DFT results

When one impact of a neutral 35 eV Ar atom on free sheet of graphene (incident along the normal, aimed at a point 0.1 Å from the middle of the widest gap between the top atoms, on a line that passes 1.32 Å from C at the top and 1.36 Å from C at the top, slab at 0 K, depths below the host's highest atom, negative above it) is calculated with r²SCAN molecular dynamics (remark: one trajectory, not a mean), the depth of the impinging particle after 62.7 fs of simulation time is -1.13 angstrom, the depth of the impinging particle after 85.6 fs of simulation time is -1.74 angstrom and the depth of the impinging particle after 108.9 fs of simulation time is -2.37 angstrom. When one impact of a neutral 15 eV Ar atom on bare Si(100) p(2x2) slab with tilted dimers (incidence along the surface normal, impact parameter 1.79 Å with respect to first-layer Si and 0.84 Å with respect to Si at 1.4 Å depth, surface temperature 0 K, depth counted downward from the top host atom) is calculated with r²SCAN molecular dynamics (remark: one trajectory, not a mean), the depth of the impinging particle after 44.7 fs of simulation time is -0.03 angstrom, the depth of the impinging particle after 53.8 fs of simulation time is 0.36 angstrom, the depth of the impinging particle after 84.1 fs of simulation time is 0.67 angstrom, the depth of the impinging particle after 108.1 fs of simulation time is 0.13 angstrom, the depth of the impinging particle after 126.1 fs of simulation time is -0.46 angstrom and the depth of the impinging particle after 162.1 fs of simulation time is -1.76 angstrom. We ran r²SCAN molecular dynamics on one impact of a neutral 25 eV He atom on bare W(100) (incident along the normal, on a line that passes 1.27 Å from W at the top and 1.01 Å from W 1.5 Å below the top, slab at 0 K, depths below the host's highest atom, negative above it) (remark: one trajectory, not a mean) and found that its depth of the impinging particle after 12.4 fs of simulation time is 0.55 angstrom, its depth of the impinging particle after 13.7 fs of simulation time is 0.69 angstrom, its depth of the impinging particle after 19 fs of simulation time is -0.17 angstrom, its depth of the impinging particle after 23.5 fs of simulation time is -1.18 angstrom, its depth of the impinging particle after 27.6 fs of simulation time is -2.19 angstrom and its depth of the impinging particle after 31.7 fs of simulation time is -3.21 angstrom. When one impact of a neutral 25 eV Ar atom on fluorinated (-111)-oriented surface of monoclinic-phase HfO2 with fluorine at 18.3 atoms per square nanometre (normal incidence, impact parameters 1.14 Å to F (1.0 Å above the surface) and 1.30 Å to Hf (0.5 Å below), slab at 0 K, depth measured from the topmost host atom, positive inward) is calculated with r²SCAN molecular dynamics (remark: one trajectory, not a mean), the depth of the impinging particle after 37.3 fs of simulation time is -0.79 angstrom, the depth of the impinging particle after 56.1 fs of simulation time is -0.43 angstrom, the depth of the impinging particle after 98.1 fs of simulation time is -1.35 angstrom, the depth of the impinging particle after 116.1 fs of simulation time is -1.97 angstrom, the depth of the impinging particle after 134.1 fs of simulation time is -2.61 angstrom and the depth of the impinging particle after 170.1 fs of simulation time is -3.90 angstrom. We ran r²SCAN molecular dynamics on one impact of a neutral 14.3 eV Xe atom on bare Pt(111) surface (projectile launched 45° from the normal, aimed to miss one top-layer platinum atom by 1.61 Å and another by 1.20 Å, 0 K substrate, depths taken from the highest host atom, negative above it) (remark: one trajectory, not a mean) and found that its depth of the impinging particle after 90.1 fs of simulation time is -1.66 angstrom, its depth of the impinging particle after 104.3 fs of simulation time is -1.54 angstrom, its depth of the impinging particle after 128.4 fs of simulation time is -1.71 angstrom, its depth of the impinging particle after 186 fs of simulation time is -2.78 angstrom, its depth of the impinging particle after 242.2 fs of simulation time is -3.95 angstrom and its depth of the impinging particle after 279.9 fs of simulation time is -4.73 angstrom.